Calculated properties

## adsorbed W monomer on Ru(0001) stretched biaxially by 1.5%
r2SCAN+rVV10 results
d_min(adatom–Ru) at the lowest-energy adsorption site: 2.33 Å
vertical adatom height in the most favourable adsorption site, referenced to the clean surface's outermost atom: 1.68 Å
Bader charge q in the most favorable site: 0.51 e
Hirshfeld spin moment (absolute value) of the adsorbed atom at its global-minimum adsorption site: 0.00 μ_B
hcp−fcc hollow-site energy difference: -0.493 eV